Calculated properties

- cubic MgZnSc<sub>4</sub>Se<sub>8</sub> in F-43m, +1% (001) biaxial strain: MACE-MPA-0 (machine-learned potential) volume 25 Å^3/atom
- Pt2CuAl in Cmmm: r2SCAN+D3(BJ)-ATM calculated VBM–CBM gap 0.0 eV
- orthorhombic Hf<sub>3</sub>Cr<sub>5</sub> in Cmmm: PBEsol (remark: doubtful) D(E) averaged from about 0.2 eV below to about 0.2 eV above E<sub>F</sub> 1.060 states/eV per atom, spin polarisation in the vicinity of the Fermi level -47.84 %, largest local spin magnetic moment μ<sub>spin</sub> 1.772 μB
- triclinic Cu<sub>2</sub>HgSnSe<sub>2</sub>Te<sub>2</sub> in P1, ordered, space group P1, 50% unlike pairs: LDA D(E) averaged from about 0.4 eV below to about 0.4 eV above E<sub>F</sub> 0.303 states/eV per atom
- rock-salt CdSe, sheared by +5.4% between the [110] and [001] axes: PBEsol D(E) averaged from about 0.2 eV below to about 0.2 eV above E<sub>F</sub> 0.277 states/eV per atom, average Fermi velocity 4.252 10⁵ m/s, E(ε) − E(0) 5.015 meV atom⁻¹, shear stress τ 1.402 GPa
- tetragonal Pb<sub>2</sub>SnO<sub>4</sub> in I4/mmm: PBEsol volume 15 Å^3/atom
- PbTiH4 in R-3m: HSE06 calculated VBM–CBM gap 0.0 eV
- Y3AuIn5 in P-62m: PBEsol+SOC D(E) averaged from about 0.2 eV below to about 0.2 eV above E<sub>F</sub> 0.456 states/eV per atom
- orthorhombic Ag<sub>4</sub>Co in Ibam, under uniaxial strain of -0.75% in the [100] direction: PBEsol calculated VBM–CBM gap 0.0 eV
- tetragonal Ag2UF8 in I4/mmm, tetragonal: PBEsol (remark: doubtful) average ε<sub>∞</sub> 4.672, mean long-wavelength refractive index 2.162
- hexagonal Mn<sub>2</sub>N in P6<sub>3</sub>/mmc: HSE06 minimum optical phonon frequency ω<sub>min</sub> at the Γ point (imaginary modes negative) 170.2 cm⁻¹
- CoRu2Fe in P4/mmm: PET-OMat-S (machine-learned potential) shear modulus (VRH average) 140.9 GPa, polycrystalline Young's modulus (Hill) 339.8 GPa, C11 389.5 GPa, C12 41.51 GPa, C13 138.9 GPa, C33 313.9 GPa
- cubic CmO<sub>2</sub> in Fm-3m, -1.5% (111) biaxial strain: PBEsol+SOC largest local spin magnetic moment μ<sub>spin</sub> 5.622 μB, highest atom-resolved orbital moment m<sub>L</sub> in absolute value 0.683 μB
- MgZr2Pt9 in P4/mmm, +2% biaxial strain in the (110) plane: OFR2 D(E) averaged from about 0.4 eV below to about 0.4 eV above E<sub>F</sub> 0.565 states/eV per atom
- orthorhombic Y<sub>3</sub>Si<sub>7</sub> in Cmmm, at the lattice parameters of Y<sub>3</sub>Ge<sub>7</sub>: r2SCAN D(E) averaged from about 0.2 eV below to about 0.2 eV above E<sub>F</sub> 0.400 states/eV per atom
- Mo2S2SeTe, sheet, +0.8% biaxial strain in its plane: r2SCAN+rVV10 (remark: doubtful) VBM depth below vacuum 5.9 eV
- Lu2S3 in Fddd: HSE06 strong-absorption onset (α = 10 μm⁻¹) 3.608 eV, power reflection coefficient at 589 nm 18.68 %, n(589 nm) 2.523, k (589 nm) 0.000, n(193 nm) 2.560
- rhombohedral Hf<sub>2</sub>NbMo<sub>3</sub> in R-3m: HSE06 calculated VBM–CBM gap 0.0 eV
- tetragonal Sc<sub>2</sub>Ge<sub>2</sub>O<sub>7</sub> in P4<sub>3</sub>2<sub>1</sub>2: PBEsol formation energy from the elements -2.6 eV atom⁻¹
- trigonal Mn<sub>6</sub>CN<sub>2</sub> in P-31m: SOGGA D(E) averaged from about 0.2 eV below to about 0.2 eV above E<sub>F</sub> 0.808 states/eV per atom, spin polarisation in the vicinity of the Fermi level 11.66 %, largest local spin magnetic moment μ<sub>spin</sub> 1.813 μB
- monoclinic NbWSe<sub>5</sub> in P2<sub>1</sub>/m, +0.8% (100) biaxial strain: r2SCAN+rVV10 volume 22 Å^3/atom
- trigonal BiK2RbCs3As in P3m1: r2SCAN+D3(BJ) calculated E<sub>g</sub>^dir 0.441 eV
- orthorhombic LaY<sub>2</sub>RhPd<sub>2</sub>Si<sub>3</sub> in Amm2: r2SCAN calculated VBM–CBM gap 0.0 eV
- trigonal PbHg<sub>2</sub>STe<sub>2</sub> in P3m1: r2SCAN shear modulus (VRH average) 11.20 GPa, polycrystalline Young's modulus (Hill) 29.72 GPa, C11 62.70 GPa, C12 40.85 GPa, C13 10.85 GPa, C33 34.04 GPa